| compound | space group | system | method | remark | result |
|---|---|---|---|---|---|
| cubic HfPdCuGa | F-43m | (110) slab, 8.8 Å thick layer | DFT-PBEsol | - | electron work function 4.41 eV |
| cubic Sr₆AlInO₂ | Fm-3m | - | DFT-r2SCAN | - | ΔHf -1.38 eV atom⁻¹ |
| hexagonal Ti₅Ge₃ | P6₃/mcm | Fe atom occupying a Ti lattice site (Fe_Ti) (8-fold site), 1 of 20 replaced | DFT-r2SCAN | - | lattice parameter along the a axis 7.523 Å; c-axis length 5.184 Å; average distance from the impurity site to the 8 nearest atoms 2.621 Å; change in cell volume per atom -0.915 % |
| KRuPb2O6 | P21/c | (010) surface, 9.4 Å film | DFT-HSE06 | - | net magnetic moment μ 0.17 μB per atom |
| cubic Li₃NbO₄ | I-43m | Ga atom occupying a Nb lattice site (Ga_Nb), 1 of 4 replaced | WC | - | calculated largest gap near EF 3.546 eV; calculated energy gap between occupied and unoccupied states 0.250 eV |
| rhombohedral SnSb₂Te₄ | R-3m | Ga atom occupying a Sn lattice site (Ga_Sn), 1 of 4 replaced | r2SCAN+rVV10 | - | substitution energy 0.25 eV |
| Y2TeSe | P4mm | (110) surface, 8.7 Å film | WC | - | density of electronic states g(E) within roughly 0.2 eV on either side of the Fermi level 0.455 states/eV per atom |
| monoclinic Ag₇Cu₂In₃ | Pm | Cd atom occupying an In lattice site (Cd_In) (12-fold site), 1 of 9 replaced | DFT-HSE06 | - | density of electronic states g(E) within roughly 0.4 eV on either side of the Fermi level 0.252 states/eV per atom |
| Cu2InAlS2Se2 | P1 | Pb substituting for In, 1 in 4 | DFT-r2SCAN | - | substitution energy 1.38 eV |
| monoclinic CaZnAs | C2/m | (010) slab, 8.4 Å thick layer | r2SCAN+rVV10 | - | electron affinity 2.74 eV |
| Mo2Ru2CN | Pm | neutral N-on-Ru antisite (next to 2 C and 1 N), 36-atom cell | DFT-PBEsol | doubtful: it relaxed to a cell whose proportions differ from the given one's by over 8% | density of electronic states g(E) within roughly 0.4 eV on either side of the Fermi level 0.626 states/eV per atom |
| rhombohedral SrCu₂Sn | R-3m | (11-20) slab, 6.7 Å thick layer | DFT-PBEsol | - | electron work function 3.96 eV |